Computed values

Within DD-r2SCAN, Li substituting for Hf (LiHf) in monoclinic HfO2 (total magnetic moment 2 μB for q = +1 and 1 μB for q = 0) (remark: the same atoms are lower as another defect; the host also self-traps holes; such values missed their lab check) is found to have a vertical photoionization energy (hole release from charge +1) of 2.67 eV.